Sn3InY2 (No. 65) by DFT-r2SCAN → density 6.94 g/cm³, energy above competing phases 19 meV/atom, cohesive energy 4.02 eV/atom, states at Fermi level 0.42 per eV per atom
Sc4In2O (I4/mmm) by DFT-HSE06 → density 4.93 g/cm³, energy above competing phases 55 meV/atom
Ni3Fe2 (No. 139) by DFT-r2SCAN → density 8.66 g/cm³, energy above competing phases 31 meV/atom, cohesive energy 4.74 eV/atom, states at Fermi level 0.62 per eV per atom
AlCdSbTe (No. 31) by DFT-r2SCAN → density 5.02 g/cm³, energy above competing phases 9 meV/atom, cohesive energy 2.78 eV/atom